* HCl/Si-covered δ-Ni2Si(100) (b < a < c, Ni-terminated, 15.3 Si/nm²), supercell area of 1.05 nm²: rev-vdW-DF2 Cl–H bond length in the adsorbate 1.34 Å